Simulation summary

r2SCAN run on Ga1 Si3 Y3 (space group Imm2) finished: shear modulus = 68.8 GPa, Young's modulus E = 165 GPa, ν = 0.20, crystallographic density D_x = 4.75 g/cm³, bulk modulus B = 91.5 GPa, universal elastic anisotropy (A_U) = 0.26
r2SCAN run on Au1 In3 Ti4 (space group P4/mmm) finished: shear modulus = 63.5 GPa, Young's modulus E = 159 GPa, ν = 0.26, crystallographic density D_x = 8.21 g/cm³, bulk modulus B = 109 GPa, universal elastic anisotropy (A_U) = 0.37
r2SCAN run on As2 P3 Sc6 Se1 (space group C2/m) finished: shear modulus = 68.0 GPa, Young's modulus E = 166 GPa, ν = 0.22, crystallographic density D_x = 4.18 g/cm³, bulk modulus B = 97.3 GPa, universal elastic anisotropy (A_U) = 0.28
r²SCAN+U run on F11 Ni6 O1 (space group Cm) finished: shear modulus = 43.3 GPa, Young's modulus E = 116 GPa, ν = 0.34, crystallographic density D_x = 4.81 g/cm³, bulk modulus B = 122 GPa, universal elastic anisotropy (A_U) = 2.9